Computed values

crystal  space group  system  method  remark  result
otherwise uncovered (001) face of silicon in its 2×1 reconstruction  -  band of the Si-Si stretch of SiH2 bonded to two Si (mixed with the motion of the slab's own bonds; the lower in wavenumber of 2 such; one mode per cell) at the reacting site before the step SiH2* → Si* + H2(g) (bridging the two atoms of one dimer (Si and Si)), 2.4 nm² cell  rev-vdW-DF2  less sure, as it couples to atoms that were held  harm. freq. 412 1/cm
corundum (aluminum oxide)  -  C_Al, charge +3, C1 but nearly C3 symmetry, local vibrational mode: the 3rd highest of 3, mostly of atoms other than the defect's C  RPBE at r²SCAN's lattice  its lab check passed, but had no case like this  harm. freq. 1028 1/cm
β-Si3N4  P63/m  N on Si's site, charge 0, C1 symmetry, local vibrational mode: the highest of 3 found about its light atoms, mostly of atoms other than the defect's N, in a phonon gap  r2SCAN meta-GGA  its lab check passed, but had no case like this; further local modes may be missing  harm. freq. 830 1/cm
alpha-quartz silica  -  Hᵢ, charge -1, C1 symmetry, local vibrational mode: the highest of 3, mainly a stretch of Si-H  HSE06 at r²SCAN's lattice  -  harm. freq. 2055 1/cm
clean Ru(0001)  -  band of the C-H stretch of CH3 bonded to N (the 5th highest in wavenumber of 5 such; one mode per cell) at the reacting site after the step Hf(NMe2)4 → Hf(NMe2)3* + NMe2*, 1.0 nm² cell  GGA-PBEsol  such values missed their lab check in r2SCAN+rVV10; the product may have lower forms  harm. freq. 2638 1/cm
monoclinic ZrO2  P21/c  C on O's site next to interstitial H, charge -1, at a 4-fold site of O, C1 symmetry, local vibrational mode: the highest of 2, mainly a stretch of C-H  RPBE at r²SCAN's lattice  the structure may be metastable in r2SCAN  harm. freq. 2910 1/cm
beta-gallium(III) oxide  -  (Be_Ga–Hᵢ) defect complex, charge 0, at a 4-fold site of Ga, Cs symmetry, local vibrational mode: the 3rd highest of 3  HSE06 at r²SCAN's lattice  its lab check passed, but had no case like this; may lie within the host's longitudinal optical band  harm. freq. 866 1/cm
4H-SiC  P63mc  Al on Si's site next to interstitial H, 4H polytype, charge 0, Cs symmetry, local vibrational mode: the 3rd highest of 4, mostly of atoms other than the defect's H and Al, in a phonon gap  HSE06 at r²SCAN's lattice  its lab check passed, but had no case like this  harm. freq. 727 1/cm
monoclinic hafnia  -  (Si_Hf–Oᵢ) defect complex, charge 0, at a 4-fold site of O, C1 symmetry, local vibrational mode: the 2nd highest of 2, mainly a stretch of O-Si  PBEsol at r²SCAN's lattice  its lab check passed, but had no case like this; may lie within the host's longitudinal optical band  harm. freq. 807 1/cm
InGaZnO4  P2/m  N on O's site next to Zn on Ga's site, Ga and Zn ordered in rows, charge +3, C1 symmetry, local vibrational mode: the 2nd highest of 3, an asymmetric O-N-O stretch  PBEsol at r²SCAN's lattice  its lab check passed, but had no case like this  harm. freq. 938 1/cm
clean Ge(001)-(2×1) surface  -  band of the antisymmetric deformation of SiH3 bonded to Si (2 modes per cell) at the reacting site after the step Si2H6(g) → Si2H5* + H* (at neighbouring atoms of two dimers in one row (bare Ge and bare Ge)), 2.6 nm² cell  GGA-PBEsol  the product may have lower forms  harmonic band position averaged over modes with intensities as weights 874 1/cm
wurtzite AlN  P63mc  Si on Al's site next to a vacancy of Al, charge -1, C1 symmetry, local vibrational mode: the only one, mainly a stretch of N-Si  HSE06 at r²SCAN's lattice  -  harm. freq. 982 1/cm
gaseous SbO2F⁺  -  doublet, cation of: fluorodioxoantimony  ωB97X-D3(BJ)  -  harm. freq. (mode 1/6, ascending) 147 1/cm; harm. freq. (mode 2/6, ascending) 150 1/cm; harm. freq. (mode 3/6, ascending) 193 1/cm; harm. freq. (mode 4/6, ascending) 690 1/cm; harm. freq. (mode 5/6, ascending) 742 1/cm; harm. freq. (mode 6/6, ascending) 924 1/cm
clean GaN(10-10)  -  band of the antisymmetric Ga-N stretch of NH bonded to three Ga (mixed with the skeletal bend at NH bonded to three Ga; 2 modes per cell) at the reacting site after the step H2O(g) → OH* + H* (at two bonded surface atoms (bare Ga and bare N)), 1.3 nm² cell  rev-vdW-DF2  the product may have lower forms; less sure, as it couples to atoms that were held  harmonic band position averaged over modes with intensities as weights 572 1/cm